Simulation summary

Task: estimate the PET-MAD-S 1.6 (machine-learned potential) result for As substituting for Sn in Cu2SnBi (P-6m2) (1 in 8).
Answer: substitution energy 0.3 eV